First-principles data

G0W0@ωB97X-D3(BJ)//ωB97X-D3(BJ) gives gaseous HMe-amd (name: N,N'-dimethylacetamidine) (remark: not checked against measurements) a negative of the energy of occupied level 14 relative to vacuum, counted from the highest, degenerate levels grouped of 22.1 eV, a negative of the energy of occupied level 15 relative to vacuum, counted from the highest, degenerate levels grouped of 23.9 eV, a negative of the energy of occupied level 16 relative to vacuum, counted from the highest, degenerate levels grouped of 27.0 eV and a negative of the energy of occupied level 17 relative to vacuum, counted from the highest, degenerate levels grouped of 29.3 eV.

r2SCAN+rVV10 gives a C atom (in C5HCuF6O2; bonded to 3 F and C; one of 2 alike) of the adsorbed product of the step O-H* + Cu(hfac)2 → O-Cu(hfac)* + Hhfac on (101) face of alpha-cristobalite SiO2 carrying 4.9 hydroxyls per square nanometre as single silanols (coverage 0.61 per nm²) (remark: the product may have lower forms) a d_C-F of 1.34 angstrom, an interatomic distance between bonded C atoms of 1.54 angstrom and a height along the surface normal, measured from the adsorbate-free slab's topmost heavy atom of 4.0 angstrom.

LAK on r2SCAN geometries predicts that an O atom (bonded to 3 Ga at 1.85 to 2.01 Å) in amorphous Ga-Zn-O with Ga:Zn = 5:1 (defect-free, quenched sample 8) (remark: such values missed their lab check; a learned potential made the glass) has a C_Q(¹⁷O) of 5.21 MHz.

HSE06 hybrid DFT gives the complex formed by an Al dopant on a Si site and an Al dopant on a Si site in Si2N2O (space group Cmc2_1) (charge +1, spin 3/2, about C1 symmetry, nucleus: Al with 1 O at 1.67 Å and 3 N at 1.79 to 1.89 Å, part of the defect, 1.88 Å from the atom with the most spin) an e²qQ/h of ²⁷Al of -10.9 MHz, an asymmetry parameter of the electric-field-gradient (EFG) tensor of 0.74, a Voronoi spin population of the atom of -0.004 electrons, a s contribution to the site's PAW-sphere spin magnetisation of -0.005 electrons, a p-projected spin magnetization within the atom's PAW sphere of -0.010 electrons and a d-orbital spin population in the atom's PAW sphere of 0.003 electrons.

r2SCAN meta-GGA predicts that Mg at an Ta site in a-Ta75Si25 (mean over sites) (remark: not checked against measurements; a learned potential made the glass; sites were chosen for an easy hop of the host's atom) has a solute–vacancy binding energy for an adjacent Ta vacancy (positive = attraction) of 0.36 eV.

transition-state theory with Eckart tunneling on ωB97M-V//ωB97X-D3(BJ) predicts that the reaction of TaH2(CH3O)3 with H2 to form TaH3(CH3O)2 and CH3OH in the gas phase (remark: this method missed its lab check on rates) has a log₁₀ reaction probability per collision (100 °C, high-pressure limit) of -19.6, a log₁₀ reaction probability per collision (200 °C, high-pressure limit) of -16.3, a log₁₀ reaction probability per collision (300 °C, high-pressure limit) of -14.1 and a log₁₀ reaction probability per collision (400 °C, high-pressure limit) of -12.5.

DFT-LDA predicts that TiO2 in the rutile structure with Be on 1 of the Ti sites and 1 O site left vacant in 16 formula units (lowest arrangement found, stress-free, space group P1, the ideal rutile cell's axes a ≤ b) (remark: the same calculation in r2SCAN+rVV10 missed its lab check; the rutile cell is partly reconstructed; the rutile cell can't hold a distortion that may lower it; the cell is polar, so this may be a frozen ferroelectric's response; undoped rutile TiO2 comes out much too soft) has a soft-mode frequency along the b axis of 158 1/cm, a fractional soft-mode contribution to ε_ion along a of 0.26 and a proportion of the ionic dielectric response along b arising from the soft phonon of 0.11.

TASK on r2SCAN geometries gives diamond (Fd-3m) with Al on 3.12% of the C sites (5.5×10²¹ cm⁻³) (periodic array of neutral dopants, at the undoped r2SCAN lattice, no spin-orbit coupling) (remark: not checked against measurements) a valence-band shift ΔE_v relative to the undoped crystal, aligned at the host cores of 0.832 eV, an unfolded weight at the valence band edge E_v of 70 %, an Al share of the VB edge of 8.9 %, a CBM energy of the doped crystal relative to the pristine CBM, after alignment at the host cores of 0.232 eV, a spectral weight retained by the conduction band edge of 87 % and an Al share of the CB edge of 4.4 %.

PBEsol (partly with r2SCAN force constants) + T-matrix gives a Mn dopant on a Si site in zinc-blende Ge0.5Si0.5 (space group F-43m) (ordered model, neutral, 3 unpaired electrons) (remark: not checked against measurements; leaves out scattering by the defect's spin or reorientation; rough, as its electronic state depends on the k-points; the real, disordered material conducts heat much less well) a minimum resonant phonon-scattering frequency, sharp or broad, from the phase shifts δ(ω) of 1.5 THz.

HSE06 hybrid DFT predicts that a Si dangling bond (backed by three C) with added SH near the interface of SiO2 on the polar faces of 4H-SiC (model 3) (0.7 Å into the 4H-SiC from interface 1, the Si face, (0001), of 4H-SiC against SiO2) (remark: one site in one model; its depth differs with its charge; this method missed its lab check) has a 29Si isotropic hyperfine interaction at the main spin-bearing atom, charge state -1 of -661.0 MHz.

r2SCAN+rVV10 on rescaled rev-vdW-DF2 geometries predicts that Sc substituting for one Si atom at a depth of 2.5 Å in Si-terminated tetragonal MoSi2(112) (remark: the same calculation in rev-vdW-DF2 missed its lab check on pure metals) has a ΔE_sub (Sc from Sc(s), Si to Si(s)) of 0.73 eV and a seg. energy (ref. like site at depth 4.4 Å, negative favors this site) of -0.17 eV.

DFT (PBEsol) gives perovskite BaTiO3 ((001) film clamped to the lattice of LaNiO3, space group P4mm, pseudocubic axes a ≤ b, single domain at 0 K and fixed strain) (remark: the same calculation in r2SCAN+rVV10 missed its lab check; the cell is polar, so this may be a frozen ferroelectric's response) a directionally averaged static relative permittivity ε_r of 34.9, a static out-of-plane permittivity of 17.2, a total (electronic + ionic) dielectric constant along a of 43.7, a static dielectric tensor component ε_bb of 43.7 and a zero-frequency relative permittivity for E ∥ c of 17.2.

ωB97M-V//ωB97X-D3(BJ) predicts that the gas-phase ion-pair formation e⁻ + NbCl5(NMe3) → NbCl5⁻ + NMe3⁺ + e⁻ (remark: not checked against measurements) has a thermodynamic threshold energy at 0 K of 5.28 eV.

r2SCAN+rVV10 gives perovskite BaZrO3 with 1 Ca for Zr and 1 O vacancy in 8 formula units (lowest arrangement found, stress-free, space group Pm) (remark: not checked against measurements) a largest O displacement magnitude u_max from ideal positions of 0.40 angstrom.

rev-vdW-DF2//r2SCAN+rVV10 gives the etch step NF3(g) → F (on 1 Ga) + NF2 (on 1 As) (NF3 breaking its N-F bond) on bare GaAs(110) (1.35 nm² cell) (remark: not checked against measurements) an E(TS) − E(adsorbed reactants) of 0.09 eV, an E_TS (relative to separated reactants) of -0.07 eV, an E_a,rev of 1.95 eV and a largest energy rise from any state to a later one on the reaction profile (overall barrier) of 0.09 eV.

r2SCAN-D4//ωB97X-D3(BJ) predicts that the gas-phase ligand exchange Pt(CH3)3Cp + AlCl3 → Pt(CH3)2CpCl + Al(CH3)Cl2 (remark: not checked against measurements; a lower saddle may exist) has a ΔH‡(298 K) relative to separated reactants on the singlet surface of 67.4 kJ/mol.

r2SCAN+rVV10 gives the reaction O-H* + In(NMe2)3 → O-In(NMe2)2* + HNMe2 (first ligand exchange) on hydroxylated α-Al2O3(0001), with 15.3 bridging OH per nm² (1.37 nm² cell) a vacuum-aligned highest occupied eigenvalue of the slab in the final state without any gas-phase product of -4.44 eV, a vacuum-aligned lowest empty level of the slab after reaction and purge of any gaseous product of -1.05 eV and a reaction-induced change in the cell's outward surface dipole, with any gaseous byproduct removed, relative to the surface before the step of -0.36 e Å.

RPBE on rescaled rev-vdW-DF2 geometries predicts that F diffusion into the Al/Ru-terminated RuAl(110) surface (the most weakly bound atom of an adsorbed layer of 5.3 F atoms/nm² (4 per cell), with the others left on the surface, from its most stable site on the surface to that up to 2.15 Å deep) (remark: not checked against measurements) has an energy barrier for the entire pathway, neglecting zero-point vibrational energy of 4.19 eV.

collision-limit rate theory on CCSD(T)//ωB97X-D3(BJ) gives the gas-phase abstraction Ta(CH3)3Cl2 + SiCl3 → Ta(CH3)3Cl + SiCl4 (remark: not checked against measurements; no saddle was found, and the real rate may be far lower; a second search found a slower path, over a saddle; strong spin-orbit coupling is left out) an upper bound on log10(k_∞/cm³ molecule⁻¹ s⁻¹) at 100 °C of -9.6, an upper bound on log10(k_∞/cm³ molecule⁻¹ s⁻¹) at 200 °C of -9.6, an upper bound on log10(k_∞/cm³ molecule⁻¹ s⁻¹) at 300 °C of -9.5 and an upper bound on log10(k_∞/cm³ molecule⁻¹ s⁻¹) at 400 °C of -9.5.

rev-vdW-DF2//r2SCAN+rVV10 gives the etch step CH3Cl(g) → CH3 (on 1 Al) + Cl (on 1 Al and 2 Ni) (CH3Cl breaking its C-Cl bond) on adsorbate-free NiAl(110) (0.92 nm² cell) (remark: not checked against measurements) an energy of adsorption before the reaction step (negative if bound) of -0.32 eV, an E(product) − E(separated reactants) of -1.02 eV and a ΔE of the same dissociation (separated reactants → most stable product found, not necessarily bonded as written) of -1.08 eV.

HSE06 hybrid DFT predicts that the complex formed by an Y dopant on a Hf site and a Ti dopant on a Hf site in baddeleyite-type HfO2 (in its lowest form at each charge) (remark: not checked against measurements) has a ΔE^f (q = -1, E_F = E_v, hydrostatic, ΔV/V_0 = -1.5%) of 60 meV, a ΔE^f (q = -1, E_F = E_v, hydrostatic, ΔV/V_0 = +1.5%) of -55 meV, a change in defect formation energy at -2% biaxial strain in the (001) plane for charge state -1, with the Fermi level at the VBM of 65 meV, a change in defect formation energy at +2% biaxial strain in the (001) plane for charge state -1, with the Fermi level at the VBM of -74 meV, a formation energy change ΔE_form at the VBM for defect charge -1 (uniaxial stress ∥ [100], -1% strain) of 50 meV and a formation energy change ΔE_form at the VBM for defect charge -1 (uniaxial stress ∥ [100], +1% strain) of -50 meV.

RPBE//r2SCAN+rVV10 predicts that the reaction In(CH3)2* → InCH3* + CH3* (decomposition of an adsorbed fragment; the group's CH3 moves to a surface In atom that is three or more bonds from its site, and its In atom bonds to a surface N atom that is two bonds from its site) at two bonded surface atoms (In-H and N-In(CH3)2) on otherwise uncovered (10-10) surface of InN (1.61 nm² cell) (remark: r2SCAN+rVV10 missed its lab check on barriers; the surface rearranged as it relaxed) has an energy barrier measured from the start of the path of 0.20 eV and an E_a,rev of 0.49 eV.

r2SCAN meta-GGA gives a Ta dopant on a Ge site in tetragonal GeO2 (in its lowest form at each charge) (remark: one charge would lose its carrier to a band; not checked against measurements) a charge-state transition level (+/0) referenced to the VBM of 2.79 eV, a pressure coefficient of the (+1/0) charge transition level with respect to the valence band edge of 6 meV/GPa and a d[E_C − ε(+1/0)]/dP of 46 meV/GPa.

r2SCAN+rVV10//rev-vdW-DF2 gives the reaction Cu(P(CH3)3)(acac)* → Cu(CH3C(O)CHC(CH2)O)(P(CH3)3)* + H* on Al-terminated θ-CuAl2(001) precovered with 5.5 C2H5 per nm² (1.83 nm² cell, acac: acetylacetonate) (remark: the same calculation in rev-vdW-DF2 missed its lab check on clean surfaces' barriers; the surface itself rearranges; the layer rearranges into a higher form than its reference, and a lower one may exist; it binds differently on the clean surface) a change in transition-state energy from the clean surface, with both energies relative to the gas of 2.38 eV.

RPBE//rev-vdW-DF2 predicts that the reaction Ru(dmpd)2* → Ru(CH3C(CH2)CHC(CH2)CH2)(dmpd)* + H* on Ru(10-15) precovered with 5.9 O per nm² (1.69 nm² cell, dmpd: 2,4-dimethylpentadienyl) (remark: the layer rearranges into a higher form than its reference, and a lower one may exist; the search may have missed a lower arrangement of the layer; the reactant is unbound in this method, so this means little) has a forward barrier E_a,fwd, referenced to the adsorbed reactant of 0.36 eV.

optB88-vdW on rev-vdW-DF2 geometries gives an ordered monolayer of the carboxylic acid C7H5F9O2 (R-COOH → RCOO* + ½ H2, R = 1H,1H,2H,2H-perfluorohexyl) on clean Ag(111) (3.47 molecules per nm², 1 per cell) (remark: not checked against measurements; noisy by about 0.05 eV) a WF of the uncoated surface of 4.77 eV.

r2SCAN meta-GGA predicts that A1 (fcc) Ir as an ideal crystal (pulled normal to (331) at 0 K with the lateral lattice held and no shear, in its smallest cell, which allows no slip) has a σ̄_lat at peak normal stress, tension positive of 26.2 GPa.

RPBE on r2SCAN geometries gives a Sb dopant on an Al site in NbAl3 (space group I4/mmm) (the lowest of the inequivalent sites, rich limits set by the pure elements or spontaneous vacancies, ignoring other compounds) (remark: not checked against measurements) a heat of solution of bulk antimony at the Nb-rich limit of 0.72 eV and a heat of solution of bulk antimony at the Al-rich limit of 1.27 eV.

r2SCAN meta-GGA gives the complex formed by interstitial F and substitutional S in Ge-I (at the measured lattice, charge +1, C3v symmetry, local vibrational mode: the only one, mainly a stretch of Ge-F) (remark: the cell may be too small) a kinetic energy distribution (KED) fraction for the F atom in the defect of 0.87, a fraction of the mode's kinetic energy on a Ge atom 1.89 Å from the defect's F atom of 0.12 and an angle between ⟨111⟩ and the displacement of the defect F atom of 0 °.

r2SCAN meta-GGA gives a Ga atom (with a share of the trapped electrons; neighbours O at 1.89, 1.89 and 1.93 Å; nearest metal Ga at 2.45 Å; 4.5 Å from the defect) at interstitial H (charge -1; as a hydroxyl; nearest metals Zn at 2.5 Å, In at 2.6 Å, In at 2.6 Å, Ga at 2.6 Å and In at 2.9 Å) in amorphous phase of In-Ga-Zn-O with 3:1:1 cation stoichiometry (remark: not checked against measurements; a learned potential made the glass; metals trap two of the electrons, and in HSE06 such forms are almost never as stable as charge +1; includes a lasting rearrangement of the glass; without the cell's charged background, about 0.2 eV higher per unit of positive charge; with the core hole its sign may differ) an initial-state Ga 1s core-level binding energy shift relative to the Ga average in the defect-free film of 0.04 eV and an initial-state Ga 1s core-level shift (CLS) from the same atom's binding energy in the pristine structure of 0.12 eV.

HSE06 on r2SCAN geometries predicts that an O atom (bonded to 4 In; 3.24 Å from the defect) at an O vacancy (charge +2; the missing O was bonded to 4 In; nearest metals In at 2.2 Å, In at 2.4 Å, In at 2.5 Å, In at 2.7 Å and In at 3.6 Å) in amorphous phase of In-Ga-Zn-O with 4:1:1 cation stoichiometry (remark: such values missed their lab check; a learned potential made the glass) has a C_Q(¹⁷O) of -2.62 MHz.

HSE06 hybrid DFT predicts that Rh on Sn's site in rutile SnO2 (space group P42/mnm) (charge +1, spin 1, about D2h symmetry, nucleus: Rh with 6 O at 1.94 to 1.96 Å, part of the defect and with the most spin) has a Voronoi spin population of the atom of 1.167 electrons, a s contribution to the site's PAW-sphere spin magnetisation of 0.004 electrons, a p-projected spin magnetization within the atom's PAW sphere of 0.001 electrons, a d-orbital spin population in the atom's PAW sphere of 1.163 electrons and a f-projected spin magnetization within the atom's PAW sphere of -0.001 electrons.